formula  symmetry  case  functional  surface energy per unit area [J m-2]
TlAgZn2As2S6  I-42m  (100) surface  r2SCAN  0.3
hexagonal BP (10-16)  P6_3mc, #186  -  r²SCAN+rVV10  2.4
rhombohedral Al3Li (10-14)  R-3m, #166  -  PBEsol  0.8
cubic Ni6La6P16S (3 1 0)  I-43m, #217  without spin polarization  r2SCAN  1.2
MgAu2O4  P21/c  (100) surface  r2SCAN  0.9
orthorhombic Ta3Ge (1 0 0)  Pnma, #62  -  r2SCAN  2.5
orthorhombic Zn3HgTe4 (0 1 0)  Pmn2_1, #31  -  r²SCAN+rVV10  0.3
Sr7LaPt2  C2/m  (001) surface  r2SCAN  0.3